DFT results

## CH4* → CH3* + H* on Mo(321) precovered with 5.4 C/nm², A = 1.11 nm²
optB88-vdW//rev-vdW-DF2 results
remark: the same calculation in rev-vdW-DF2 missed its lab check on clean surfaces' barriers; the layer has a lower arrangement that the search missed; the surface itself rearranges; counts from the reactant's rearranged layer; it binds differently on the clean surface
energy of the transition state less that on the clean surface, both relative to the gas: -0.36 eV

## reaction Ru(tmm)(CO)3* → Ru(CO)3* + tmm* on Ru(0001) precovered with 7.5 NH per nm², 1.59 nm² cell, tmm: trimethylenemethane
optB88-vdW//rev-vdW-DF2 results
remark: the same calculation in rev-vdW-DF2 missed its lab check on clean surfaces' barriers; the barrier may be too high, as the path starts above the reactants' lowest state; DFT didn't follow the whole path; the clean surface's value is doubtful; it binds differently on the clean surface
energy of the transition state less that on the clean surface, both relative to the gas: 1.85 eV